Compound; Symmetry; Case; Method; Lowest optical phonon at the zone centre (negative if imaginary) [cm⁻¹]
VGe; P213; on the lattice of RuGe; HISS; 116.5